Simulation summary

According to SCAN, GaPO$_{4}$ (gallium(III) phosphate) in I$\bar{4}$ (remark: doubtful: it includes the strain energy of another functional's geometry) has an energy of formation of -2.35 eV per atom. As measured, GaPO4 (trigonal, P3121) has a formation enthalpy of -1413 kJ/mol.
According to GGA-PBEsol, CdBe$_{4}$Se$_{5}$ in I$\bar{4}$m2 has an energy of formation of -0.71 eV per atom.
At the GGA-PBEsol level, In5N2P3 in R3m shows an energy of formation of 0.04 eV per atom.
At the GGA-PBE level, TiAlO3 in R3c, #161 (remark: doubtful: it includes the strain energy of another functional's geometry) shows an energy of formation of -2.82 eV per atom.
According to r²SCAN, TaWMo$_{2}$P$_{4}$ in Amm2 has an energy of formation of -0.69 eV per atom.
According to r²SCAN, ordered MgS$_{0.5}$Se$_{0.5}$ in R$\bar{3}$m (remark: doubtful: it includes the strain energy of another functional's geometry) has an energy of formation of -1.56 eV per atom.
At the r2SCAN+rVV10 level, Ge3Si5 in Amm2 (remark: doubtful: it includes the strain energy of another functional's geometry) shows an energy of formation of 0.01 eV per atom.
At the GGA-PBEsol level, GdY5 in Amm2 shows an energy of formation of 0.00 eV per atom.
According to SevenNet-l3i5 (machine-learned potential), HfZr$_{2}$CN$_{2}$ in Imm2 has an energy of formation of -1.51 eV per atom.
According to GGA-PBE, Ga3PAs2 in Imm2 (remark: doubtful: it includes the strain energy of another functional's geometry) has an energy of formation of -0.35 eV per atom.
According to GGA-PBE, Co$_{4}$Pt$_{3}$Cu$_{5}$ in Pmm2 has an energy of formation of 0.05 eV per atom.
According to GGA-PBEsol, Sc2SnGeSb2Te8 in C222 has an energy of formation of -0.42 eV per atom.
At the DFT-LDA level, HfSiO4 in I41md (remark: doubtful: it includes the strain energy of another functional's geometry) shows an energy of formation of -3.28 eV per atom. Experimentally, HfSiO4 (hafnon (zircon structure), I41/amd) has a formation enthalpy of -2050.6 kJ/mol (298 K, drop solution calorimetry).
At the SevenNet-l3i5 (machine-learned potential) level, Ni$_{2}$SbPS$_{6}$ in P31m (remark: doubtful: it includes the strain energy of another functional's geometry) shows an energy of formation of -0.16 eV per atom.
According to PBE+D3(BJ), SrAg$_{2}$AlSb in I4mm (remark: doubtful: it includes the strain energy of another functional's geometry) has an energy of formation of -0.38 eV per atom.
According to SevenNet-0 (machine-learned potential), Ti2WMoSi4 in Pmm2 has an energy of formation of -0.54 eV per atom.
At the r²SCAN level, MoAs$_{2}$ (molybdenum diarsenide) in C2/m shows an energy of formation of -0.28 eV per atom.
According to PET-OMat-S (machine-learned potential), ordered Mg$_{0.25}$Cd$_{0.25}$Zn$_{0.5}$Se in Cm has an energy of formation of -0.81 eV per atom.
At the PET-OMat-S+D3(BJ) (machine-learned potential) level, ordered Cs$_{0.25}$Rb$_{0.75}$I$_{0.5}$Br$_{0.5}$ in I4/mmm shows an energy of formation of -1.86 eV per atom.
At the PET-MAD-S 1.6 (machine-learned potential) level, Al$_{3}$B$_{4}$N$_{6}$P in Imm2 shows an energy of formation of -0.93 eV per atom.
At the r²SCAN level, C54 TiGe2 in Fddd (remark: doubtful: it includes the strain energy of another functional's geometry) shows an energy of formation of -0.40 eV per atom.
At the MACE-MPA-0 (machine-learned potential) level, AlScO$_{3}$ in C2/m shows an energy of formation of -3.43 eV per atom.
At the PET-OMat-S (machine-learned potential) level, beta-Ge3N4 in P63/m shows an energy of formation of -0.10 eV per atom. Measurements on Ge3N4 (phase not stated) find a formation enthalpy of -15.1 kcal/mol (298 K).
At the r²SCAN level, CuPt-ordered InGaP2 in R3m shows an energy of formation of -0.40 eV per atom.
At the GGA-PBE level, Ta2O5 in Pbam shows an energy of formation of -2.78 eV per atom. In experiments on Ta2O5 (β, orthorhombic), the formation enthalpy is -2047.3 kJ/mol.
At the PET-MAD-S 1.6 (machine-learned potential) level, Sn4GeSeTe4 in R3m shows an energy of formation of -0.24 eV per atom.
According to GGA-PBEsol, Ni$_{3}$Cu$_{3}$Sn$_{2}$ in Pm has an energy of formation of -0.12 eV per atom.
According to SevenNet-l3i5 (machine-learned potential), PdNi$_{2}$ in P$\bar{3}$m1 has an energy of formation of 0.06 eV per atom.
According to GGA-PBEsol, CdMgSSe in R3m has an energy of formation of -0.95 eV per atom.
According to GGA-PBE, ordered InAs$_{0.125}$P$_{0.375}$Sb$_{0.5}$ in P3m1 has an energy of formation of -0.12 eV per atom.
At the MS2 level, GaAlO$_{3}$ in R$\bar{3}$ (remark: doubtful: it includes the strain energy of another functional's geometry) shows an energy of formation of -2.48 eV per atom.
At the GGA-PBEsol level, Co3Ag in Pm-3m shows an energy of formation of 0.36 eV per atom.